Calculated properties

Compound & Symmetry & Case & Method & Remark & Result \\
\hline
HfZrGe2As2 & P4mm & P substituting for As (5-fold site), 1 in 8 & PBEsol & - & mean density of states in a window of roughly ±0.4 eV centred on E$_{F}$ 0.331 states/eV per atom \\
Ti4Co3Pd & R-3m & neutral Co vacancy (14-fold site), 32-atom cell, from the pure elements & r2SCAN & doubtful & E$_{f}$ 1.6 eV \\
Br2 Cl4 Fr2 Po1 & I4/mmm & - & PBEsol & - & computed maximum gap around the Fermi energy 2.804 eV; computed energy of the lowest unoccupied state relative to the highest occupied state 2.804 eV \\
Ge2 Si1 & C222$_{1}$ & neutral germanium-on-silicon antisite defect (GeSi), calculated in a cell of 24 atoms & PBE0 & - & computed maximum gap around the Fermi energy 1.789 eV; computed energy of the lowest unoccupied state relative to the highest occupied state 1.789 eV \\